Formula & Symmetry & Theory & Volume [Å³ per atom] \\
\hline
Cd2Ir2AlSn3 & Cm & SOGGA & 19.4 \\
Cs2RbGaF6 & Fm-3m & r2SCAN meta-GGA & 19.2 \\